First-principles data

The (11$\bar{2}$0) surface plane of AlAs$_{5}$Ga$_{2}$In$_{2}$ in R3m (8.3 Å thick film) was studied in PET-OMAD-S (machine-learned potential), where its surface energy equals 0.56 J/m².